First-principles data

With rVV10, we obtain for Ge2PtSe5S [Cm] a largest normal-mode wavenumber at the simulation cell's Brillouin-zone center of 288.0 cm⁻¹ and an enthalpy of mixing ΔH_mix from the C2/m end members Ge2PtS6 and Ge2PtSe6 of 10.76 meV per atom. Calculations on Ac2YTl3Te6 [C2/m] with GGA-PBEsol yield a largest normal-mode wavenumber at the simulation cell's Brillouin-zone center of 141.9 cm⁻¹ and an enthalpy of mixing ΔH_mix from the R-3m end members AcTlTe2 and YTlTe2 of 8.105 meV per atom. With PET-OMat-S (machine-learned potential), we obtain for AgAuCdSiS4 [I-4] a largest normal-mode wavenumber at the simulation cell's Brillouin-zone center of 471.4 cm⁻¹. Calculations on Ca2Bi2AlBO8 [Cm] with MACE-MPA-0+D3(BJ) (machine-learned potential) yield a largest normal-mode wavenumber at the simulation cell's Brillouin-zone center of 1191 cm⁻¹. With HSE, we obtain for Li3AgGe2O6 [P21] a largest normal-mode wavenumber at the simulation cell's Brillouin-zone center of 836.7 cm⁻¹. With r2SCAN+D3(BJ), we obtain for Na3VO8 [I-42m] a largest normal-mode wavenumber at the simulation cell's Brillouin-zone center of 958.5 cm⁻¹. Calculations on SbS2 [P21] (using the AsS2 cell parameters) with r2SCAN+D3(BJ) yield a largest normal-mode wavenumber at the simulation cell's Brillouin-zone center of 501.3 cm⁻¹. With rVV10, we obtain for ZrSe2 [Cmc21] a largest normal-mode wavenumber at the simulation cell's Brillouin-zone center of 245.0 cm⁻¹. Calculations on Hf4Ge4SeS3 [I4mm] with r²SCAN yield a largest normal-mode wavenumber at the simulation cell's Brillouin-zone center of 297.7 cm⁻¹ and an enthalpy of mixing ΔH_mix from the P4/nmm end members HfGeSe and HfGeS of 9.943 meV per atom. With HSE, we obtain for Li2MgCl4 [Cmmm] a largest normal-mode wavenumber at the simulation cell's Brillouin-zone center of 380.1 cm⁻¹. Calculations on Mg4Ga4P3N [I4mm] with PET-OMAD-S (machine-learned potential) yield a largest normal-mode wavenumber at the simulation cell's Brillouin-zone center of 669.6 cm⁻¹. Calculations on Co2Ni3Ag [P4/mmm] with EAM (force field) yield a largest normal-mode wavenumber at the simulation cell's Brillouin-zone center of 296.2 cm⁻¹. Calculations on RbNbO3 [P4mm] with r²SCAN yield a largest normal-mode wavenumber at the simulation cell's Brillouin-zone center of 899.1 cm⁻¹. With DFT-LDA, we obtain for HgPb3Se4 [P-43m] a largest normal-mode wavenumber at the simulation cell's Brillouin-zone center of 157.1 cm⁻¹. With r²SCAN, we obtain for In2GaP2Sb [P1] a largest normal-mode wavenumber at the simulation cell's Brillouin-zone center of 346.1 cm⁻¹. Calculations on Zn6Ta3VO16 [Cm] with r²SCAN yield a largest normal-mode wavenumber at the simulation cell's Brillouin-zone center of 876.0 cm⁻¹ and an enthalpy of mixing ΔH_mix from the Cmce end members Zn3V2O8 and Zn3Ta2O8 of -0.359 meV per atom. With r²SCAN, we obtain for CsRbCaThSe4 [P2/m] a largest normal-mode wavenumber at the simulation cell's Brillouin-zone center of 197.3 cm⁻¹ and an enthalpy of mixing ΔH_mix from the P2/m end members Rb2CaThSe4 and Cs2CaThSe4 of 0.490 meV per atom. With PET-OMat-S (machine-learned potential), we obtain for NaLi2GaI4 [I4/mmm] a largest normal-mode wavenumber at the simulation cell's Brillouin-zone center of 147.8 cm⁻¹. With SevenNet-l3i5 (machine-learned potential), we obtain for Ba2ZrSnO6 [Fm-3m] a largest normal-mode wavenumber at the simulation cell's Brillouin-zone center of 759.2 cm⁻¹. With r2SCAN+D3(BJ), we obtain for ordered GeS0.5Te1.5 [Cm] a largest normal-mode wavenumber at the simulation cell's Brillouin-zone center of 382.7 cm⁻¹. Calculations on TaNi2 [I4/mmm] with MACE-MPA-0 (machine-learned potential) yield a largest normal-mode wavenumber at the simulation cell's Brillouin-zone center of 214.8 cm⁻¹. With PET-OMat-S (machine-learned potential), we obtain for YRhNi2 [C2/m] a largest normal-mode wavenumber at the simulation cell's Brillouin-zone center of 227.9 cm⁻¹. Calculations on Sc3Co2Sn [P4/mmm] with SevenNet-0 (machine-learned potential) yield a largest normal-mode wavenumber at the simulation cell's Brillouin-zone center of 247.2 cm⁻¹. Calculations on ordered Sr0.75Ca0.25S [Cmmm] with r2SCAN+D3(BJ)-ATM yield a largest normal-mode wavenumber at the simulation cell's Brillouin-zone center of 268.0 cm⁻¹. With PET-OMat-S (machine-learned potential), we obtain for La3SbBi2 [Immm] a largest normal-mode wavenumber at the simulation cell's Brillouin-zone center of 131.2 cm⁻¹. With DFT-LDA, we obtain for ordered Rb1.5Na1.5As [R-3m] a largest normal-mode wavenumber at the simulation cell's Brillouin-zone center of 289.8 cm⁻¹. With HSE, we obtain for NiIrCo2 [F222] (remark: doubtful: the result may have an error that comes from the set-up or the analysis) a largest normal-mode wavenumber at the simulation cell's Brillouin-zone center of 267.4 cm⁻¹. With HSE, we obtain for ordered Ca3Si0.5Ge0.5O [Imm2] a largest normal-mode wavenumber at the simulation cell's Brillouin-zone center of 384.9 cm⁻¹ and an enthalpy of mixing ΔH_mix from the Imma end members Ca3SiO and Ca3GeO of 0.071 meV per atom. Calculations on CuAgGa4As2Te4 [C222] with r²SCAN yield a largest normal-mode wavenumber at the simulation cell's Brillouin-zone center of 247.4 cm⁻¹ and an enthalpy of mixing ΔH_mix from the I-4m2 end members CuGa2AsTe2 and AgGa2AsTe2 of 7.557 meV per atom. Calculations on Ta2AsPO10 [P-4m2] with r²SCAN yield a largest normal-mode wavenumber at the simulation cell's Brillouin-zone center of 1096 cm⁻¹. Calculations on ordered Sn0.125Ge0.125Si0.75 [Cm] with HSE yield a largest normal-mode wavenumber at the simulation cell's Brillouin-zone center of 515.0 cm⁻¹ and an enthalpy of mixing ΔH_mix from the C2/m end members SnSi3 and GeSi3 of 0.019 meV per atom. Calculations on L12 Pt3Sn [Pm-3m] with PET-OMAD-S (machine-learned potential) yield a largest normal-mode wavenumber at the simulation cell's Brillouin-zone center of 175.5 cm⁻¹.